DFT results

DFT-HSE06 gives an O vacancy with added Cl near the interface of amorphous SiO2 on amorphous InGaZnO4 (model 2) (1.7 Å into the amorphous SiO2 from interface 1) (remark: one site in one model; a nearby site is lower; a lower state of another sort isn't counted; includes a wider rearrangement of the stack; not checked against measurements) a binding energy of Cl relative to a free Cl atom (positive if bound), charge state +1 before and after binding of 4.71 eV.